compound	case	functional	result
aqueous [RuF(H2O)5]⁺	octahedral, singlet	ωB97M-V/SMD//B3LYP-D4 with no outer waters	HOMO energy level (E_HOMO) -7.828 eV; LUMO energy (may be a diffuse state) 0.447 eV; implicit solvation energy -354.7 kJ/mol; dipole moment relative to the centre of mass 7.38 D
aqueous HP2O7³⁻	singlet, protonated at phosphoryl O; ligand, in any protonation state: pyrophosphate	ωB97M-V/SMD//B3LYP-D4 with no outer waters	HOMO energy level (E_HOMO) -8.922 eV; LUMO energy (may be a diffuse state) 1.049 eV; implicit solvation energy -1873.4 kJ/mol; dipole moment relative to the centre of mass 8.64 D
aqueous [MoO3(H3SiO4)2(H2O)]²⁻ ion	distorted octahedral, singlet, ligand bound by 2 O, protonated at O ×6; ligand, in any protonation state: silicate	ωB97M-V/SMD//B3LYP-D4 with no outer waters	HOMO energy level (E_HOMO) -9.724 eV; LUMO energy (may be a diffuse state) 0.661 eV; implicit solvation energy -824.2 kJ/mol; dipole moment relative to the centre of mass 12.65 D
aqueous [TeOF6]²⁻ ion	pentagonal-bipyramidal geometry, singlet state	ωB97M-V/SMD//B3LYP-D4 with no outer waters	HOMO energy level (E_HOMO) -10.836 eV; LUMO energy (may be a diffuse state) -0.901 eV; implicit solvation energy -830.6 kJ/mol; dipole moment relative to the centre of mass 2.53 D
aqueous [In(HO2)(OH)(H2O)4]⁺	octahedral, singlet, ligand bound by 1 O, protonated at O; ligand, in any protonation state: peroxide	ωB97M-V/SMD//B3LYP-D4 with no outer waters	HOMO energy level (E_HOMO) -9.856 eV; LUMO energy (may be a diffuse state) 0.139 eV; implicit solvation energy -381.6 kJ/mol; dipole moment relative to the centre of mass 4.92 D
aqueous [Zr(CH3O3S)(OH)3(H2O)2]	distorted octahedral, singlet, ligand bound by 1 sulfuryl O; ligand, in any protonation state: methanesulfonate	ωB97M-V/SMD//B3LYP-D4 with no outer waters	HOMO energy level (E_HOMO) -10.761 eV; LUMO energy (may be a diffuse state) 0.585 eV; implicit solvation energy -138.2 kJ/mol; net dipole moment 4.85 D
[Co(C2H4NO2)(H2O)4]⁺ cation in water	octahedral, quartet, ligand bound by 1 amine N and 1 carboxyl O; ligand, in any protonation state: glycinate	ωB97M-V/SMD//B3LYP-D4 with no outer waters	HOMO energy level (E_HOMO) -9.597 eV; LUMO energy (may be a diffuse state) 0.492 eV; implicit solvation energy -423.2 kJ/mol; dipole moment relative to the centre of mass 17.60 D
[SbF2(OH)4]⁻ anion in water	six-coordinate octahedral, total spin 0	ωB97M-V/SMD//B3LYP-D4 with no outer waters	HOMO energy level (E_HOMO) -10.961 eV; LUMO energy (may be a diffuse state) 0.289 eV; implicit solvation energy -292.1 kJ/mol; dipole moment relative to the centre of mass 7.47 D
aqueous [Co(C6H5N3)(H2O)5]³⁺	octahedral, singlet, ligand bound by 1 ring N, protonated at ring N; ligand, in any protonation state: benzotriazole	ωB97M-V/SMD//B3LYP-D4 with no outer waters	HOMO energy level (E_HOMO) -9.592 eV; LUMO energy (may be a diffuse state) -1.526 eV; implicit solvation energy -1781.1 kJ/mol; dipole moment relative to the centre of mass 18.45 D
[CdCl2(OH)(H2O)2]⁻ anion in water	trigonal-bipyramidal geometry, singlet state	ωB97M-V/SMD//B3LYP-D4 with no outer waters	HOMO energy level (E_HOMO) -9.718 eV; LUMO energy (may be a diffuse state) 0.640 eV; implicit solvation energy -285.3 kJ/mol; dipole moment relative to the centre of mass 3.59 D
aqueous [NbO(OH)4(H2O)]⁻	distorted octahedral, singlet	ωB97M-V/SMD//B3LYP-D4 with no outer waters	HOMO energy level (E_HOMO) -10.096 eV; LUMO energy (may be a diffuse state) 0.737 eV; implicit solvation energy -361.4 kJ/mol; dipole moment relative to the centre of mass 12.19 D
aqueous [MnF(H2O)5]⁺	octahedral, sextet	ωB97M-V/SMD//B3LYP-D4 with no outer waters	HOMO energy level (E_HOMO) -9.147 eV; LUMO energy (may be a diffuse state) 0.432 eV; implicit solvation energy -385.7 kJ/mol; dipole moment relative to the centre of mass 11.99 D